Computed values

amorphous InGaZnO4 with a low mass density of 4.75 g cm⁻³, In atom (with a share of the trapped electrons; neighbours O at 2.28 and 2.30 Å; nearest metal Zn at 3.41 Å; 3.56 Å from the defect) at interstitial H (charge -1; as a hydroxyl; nearest metals Ga at 2.3 Å, In at 2.6 Å, Zn at 3.0 Å, Ga at 3.1 Å and In at 3.1 Å) | r2SCAN meta-GGA (remark: a learned potential made the glass; metals trap two of the electrons, and in HSE06 such forms are almost never as stable as charge +1) | number of s electrons gained within the atom's sphere on introducing the defect: 0.43